| Crystal | Theory | Relative energy of the triplet state (singlet taken as zero) [kJ/mol] |
|---|---|---|
| gaseous RuO(HCOO)F3 | ωB97M-V//ωB97X-D3(BJ) | 36.7 |